Computed values

TiNb₂Ta₂N₅ [P3m1, trigonal] was studied in LDA, where its density of states within about 0.2 eV of the Fermi level equals 0.300 states/eV per atom.
CuSnO₂ [P6₃/mmc, hexagonal] was studied in PBEsol, where its magnetic moment equals 0.28 μB per atom.
Na₂LiAu₃C₆ [R32, rhombohedral] was studied in vdW-DF2, where its hole mass (harmonic mean over directions) equals 0.998 m_e and its highest zone-centre vibration of the computed cell equals 1973 cm⁻¹.
Within HSE06, Y2RhGe [Amm2] is found to have a theoretical band gap of 0.00 eV.
Within PBEsol, YLi₅F₈ [I4̄m2, tetragonal] is found to have a lowest optical phonon at the zone centre (negative if imaginary) of 62.55 cm⁻¹, a mean electronic relative permittivity of 2.229, a long-wavelength refractive index (mean over directions) of 1.493 and a birefringence (extraordinary less ordinary index) of 0.001.
IrGe2 [Fm-3m] was studied in MACE-MPA-0 (machine-learned potential), where its volume equals 17.5 Å³ per atom.
Within r2SCAN+rVV10, CoPtSe₄ [P2/m, monoclinic] is found to have a lowest optical phonon at the zone centre (negative if imaginary) of 114.8 cm⁻¹.
Within EAM (force field), TiW₃ [P4/mmm, tetragonal] (remark: without LO-TO splitting) is found to have a highest zone-center phonon of 299 cm⁻¹.
Within HSE06, W₅VN₆ [P6̄m2, hexagonal] is found to have a formation energy of -0.25 eV per atom.
Zr2PdSb3 [P-4m2] was studied in HSE06, where its formation energy equals -0.74 eV per atom.
Within MACE-MPA-0+D3(BJ) (machine-learned potential), AuAlS2 [R-3m] is found to have a volume of 19.1 Å³ per atom.
Ni₄CdSb [C2/m, monoclinic] was studied in HSE06 (remark: doubtful), where its theoretical band gap equals 0.00 eV.
Ti₄W [I4/m, tetragonal] was studied in r2SCAN, where its lattice constant a equals 7.234 Å, its lattice constant c equals 3.233 Å, its density equals 7.369 g/cm³ and its mean distance to the nearest neighbour equals 2.677 Å.
Within HSE06, NaLa₂InTe₄ [P2/m, monoclinic] is found to have a theoretical band gap of 0.89 eV.
NbW₃Mo₂C₃ [P3m1, trigonal] was studied in PET-MAD-S 1.6 (machine-learned potential), where its shear modulus (Hill average) equals 120.8 GPa, its Young's modulus (Hill average) equals 316.2 GPa, its elastic constant C11 equals 438.7 GPa, its elastic constant C12 equals 177.8 GPa, its elastic constant C13 equals 197.1 GPa and its elastic constant C33 equals 465.9 GPa.
CsKTe [F4̄3m, cubic] was studied in PBEsol, where its static dielectric constant equals 6.5.